Q: What does r²SCAN give for V₄Ti₂Si₃C₃ (space group C2/c)?
A: The colour parameter L* is 74, the CIE a* is -2, the CIELAB yellow-blue coordinate b* is 5 and the CIELAB chroma C* is 6.

Q: What does r²SCAN give for intermetallic Y₄Ni₃Pd (space group Pmm2)?
A: The spectral width of the indefinite-permittivity range is 0.00 eV and the ⟨ε2^inter⟩ (800–2500 nm) is 30.

Q: What does r²SCAN give for Sc₄Ti₂Ga₃N₃ (scandium titanium gallium nitride) (space group C2/c)?
A: The average volume of scandium atoms by Bader partitioning is 10.5 Å3, the average volume of titanium atoms by Bader partitioning is 10.1 Å3, the average volume of gallium atoms by Bader partitioning is 24.6 Å3 and the average volume of nitrogen atoms by Bader partitioning is 13.4 Å3.

Q: What does r²SCAN give for LaLiOTe (space group P4/nmm)?
A: The E_form is -2.51 eV per atom.

Task: estimate the r²SCAN result for Au₈Si (gold silicide) (space group I4/mmm).
Answer: bare plasma frequency ωpl 6.30 eV, vF,rms 9.06 ×10⁵ m/s, product of electrical resistivity ρ and carrier mean free path λ 11.6 ×10⁻¹⁶ Ω m², smallest intraband plasma frequency 6.10 eV, highest plasma frequency ωp in any direction 6.68 eV and resistivity scaling figure of merit ρλ for the best axis 10.1 ×10⁻¹⁶ Ω m²

Task: estimate the HSE result for Pb₃TiO₅ (lead titanium oxide) (space group P2₁).
Answer: theoretical smallest valence-to-conduction band separation at the same k-point 3.81 eV, theoretical band gap including spin-orbit coupling 3.39 eV and theoretical lowest direct bandgap including spin-orbit interaction 3.61 eV

Q: What does r²SCAN give for LiNiU₂S₅ (lithium nickel uranium sulfide) (space group Cmc2₁)?
A: The Ni 3d PDOS per atom integrated over occupied states is 8.6, the occupied Ni 3d band centre relative to EF is -2.30 eV, the U 6d PDOS per atom integrated over occupied states is 2.3, the U 5f PDOS per atom integrated over occupied states is 2.9, the occupied U 5f band centre relative to EF is -0.86 eV and the S 3p PDOS per atom integrated over occupied states is 4.5.

Q: What does r²SCAN give for La₈Po₃O₈Se (space group P4/mmm)?
A: The atomic volume is 22.6 Å3/atom.

Q: What does r2SCAN+rVV10 give for the 121Sb Mössbauer spectrum of SrAgSb2 (space group Pnma)?
A: The mean isomer shift δ with respect to InSb is -0.61 mm/s.

Task: estimate the r²SCAN result for intermetallic BaMg₆Ga₄ (space group P-6m2).
Answer: unscreened Drude plasma energy 3.64 eV, smallest principal Drude plasma energy ħω_p 3.38 eV, lowest plasmon energy 11.85 eV, Q_LSP (−ε′/ε″) at 633 nm 0.14, solar absorptance at zero transmittance 34 % and daylight transmission at 10 nm thickness 13 %

Q: What does r²SCAN give for Zr₂NbRu₅B₂ (zirconium niobium ruthenium boride) (space group P4/mbm)?
A: The average volume of zirconium atoms by Bader partitioning is 12.4 Å3, the average volume of niobium atoms by Bader partitioning is 12.8 Å3, the average volume of ruthenium atoms by Bader partitioning is 16.9 Å3 and the average volume of boron atoms by Bader partitioning is 8.0 Å3.

Q: What does r2SCAN+rVV10 shifted to the HSE06 gap give for K₂LiRhBr₆ (potassium lithium rhodium bromide) (space group P-3m1)?
A: The index of refraction at 589 nm for light polarized perpendicular to the c-axis is 2.04 and the index of refraction along c at a wavelength of 589 nm is 2.01.